Computed values

gas-phase reaction Bi(SH)3 → Bi(SH)2 + SH by a collision-limit estimate on PBE0-D3(BJ) (remark: not checked against measurements) => log₁₀ of the upper-bound high-pressure-limit rate coefficient in s⁻¹ at 200 °C -7.5, log₁₀ of the upper-bound high-pressure-limit rate coefficient in s⁻¹ at 300 °C -3.2, log₁₀ of the upper-bound high-pressure-limit rate coefficient in s⁻¹ at 400 °C -0.2